DFT results

- interfacial In_Si in the rough model of SiO2 on Si(001), 0.42 × 10¹⁴ atoms per square centimeter: r²SCAN (remark: includes band bending; an idealized interface; this method failed its lab check) ΔV_dopant (electron energy, SiO2 − Si) 0.16 eV
- As in place of Si at the interface of SiO2 on Si(001), rough model, 0.84×10¹⁴ per cm²: r²SCAN (remark: another sort of site lies lower; a nearly equal site gives another shift; includes band bending; an idealized interface; this method failed its lab check) ΔV_dopant (electron energy, SiO2 − Si) -0.32 eV
- Sb segregated at the SiO2/Si(001) interface on the Si site, graded interface model, 0.84 × 10¹⁴ atoms per square centimeter: r²SCAN (remark: a nearly equal site gives another shift; includes band bending; an idealized interface; this method failed its lab check) ΔV_dopant (electron energy, SiO2 − Si) -0.34 eV
- interstitially incorporated K at the SiO2/Si(001) boundary, graded interface structure, 0.42 × 10¹⁴ atoms per square centimeter: r²SCAN (remark: includes band bending; an idealized interface; this method failed its lab check) ΔV_dopant (electron energy, SiO2 − Si) -1.05 eV